Simulation summary

- KSnF5 (space group C2/c): r2SCAN volume 19 Å^3/atom
- Na2PaTaN4 (space group P2/m): r2SCAN computed smallest same-k valence-to-conduction gap with SOC 1.83 eV
- Fe3Ir2Pt (space group P4/mmm): r2SCAN formation energy per atom -0.3 eV atom⁻¹
- KCuUTe3 (space group Cmcm): r²SCAN+rVV10 occupied U 5f band centre relative to the VBM -0.51 eV, electron occupation of the 5s subshell per tellurium atom 1.7, occupied Te 5s band centre relative to the VBM -10.64 eV, electron occupation of the 5p subshell per tellurium atom 4.5, occupied Te 5p band centre relative to the VBM -2.22 eV